Simulation summary

Pt₆Zn₅Si (Immm); r²SCAN; bandgap calculated with spin–orbit coupling (SOC): 0.00 eV
CmSeBr (P21/c); r²SCAN+rVV10; bandgap calculated with spin–orbit coupling (SOC): 2.15 eV